First-principles data

Ag$_{2}$Cu$_{2}$Al [R3m], (11-20) surface, 4.2 Å thick | DFT (PBE) (remark: doubtful: it includes the strain energy of another functional's geometry) | surface energy 1.03 J/m²
diamond cubic Si [Fd-3m], neutral H interstitial, 32-atom cell, from the pure elements | WC (remark: doubtful: it includes the strain energy of another functional's geometry) | formation energy 1.43 eV
ordered PtS$_{0.5}$Se$_{1.5}$ [P2/m], freestanding sheet, 1-layer-thick film | rev-vdW-DF2 | electron affinity 4.63 eV
HfZr4O10 [I4/m], (101) surface, 8.5 Å film | PBE0@PBE | calculated band gap 6.52 eV
ordered GeS$_{0.5}$Te$_{0.5}$ [Cm], (0 1 0) surface, 8.1 Å thick | DFT-LDA | ionization energy 5.17 eV
rock-salt CsCl [Fm-3m], (001) surface, 10.3 Å film | vdW-DF-C09 | surface energy 0.23 J/m²
ordered AlAs$_{0.5}$Sb$_{0.5}$ [R3m], (11-20) surface, 6.3 Å thick | r2SCAN meta-GGA | electron affinity 4.94 eV
ordered In0.25Ga0.25Al0.5N [Cm, no. 8], (010)-oriented surface, 4.8 Å thin film | PBE0@PBE | ionization energy 6.48 eV